Simulation summary

| Formula | Case | Method | Remark | Mean length of the bonds involved in the stretch [angstrom] |
|---|---|---|---|---|
| amorphous SiO2 with 4.1 OH/nm² | band of the Si-O stretch of OH bonded to Si (mixed with the bend of OH bonded to Si; motion of the slab's own bonds; the highest in wavenumber of 3 such; one mode per cell) at the reacting site after the step (O)2Hf(NEtMe)2* + H2O → (O)2Hf(NEtMe)(OH)* + HNEtMe (earlier: Hf(NEtMe)4 binds at O-H and loses NEtMe as HNEtMe, then the grafted group loses NEtMe as HNEtMe to another O-H), 1.5 nm² cell | DFT-PBEsol | one small patch, and a learned potential made the glass; the product may have lower forms | 1.603 |